* a-InGaZnO4 at a low density of 5.53 g/cm³, Zn atom (bonded to 5 O at 1.95 to 2.31 Å), quenched, defect-free, sample ID 2: HSE06 on r2SCAN geometries (remark: such values missed their lab check; a learned potential made the glass) ⁶⁷Zn quadrupole coupling constant (C_Q) -23.6 MHz